Computed values

O-deficient site (V_O) with 2 H added, close to the a-HfO2/a-InGaZn4O7 interface, 1.8 angstroms inside the HfO2 (amorphous) from interface 1; hybrid DFT (HSE06) (remark: one site in one model; one charge is only metastable; this method missed its lab check); (+2/0) charge transition level above the VBM of amorphous InGaZn4O7 3.41 eV
V_O with added H near the a-Al2O3/a-InGaZn4O7 interface, 6.4 angstroms inside the InGaZn4O7 (amorphous) from interface 1; HISS (remark: one site in one model; the glass itself may hold the carrier; the passivant doesn't stay bonded at the defect; includes a wider rearrangement of the stack; the same calculation in HSE06 missed its lab check); (+3/+1) charge transition level above the VBM of amorphous InGaZn4O7 2.52 eV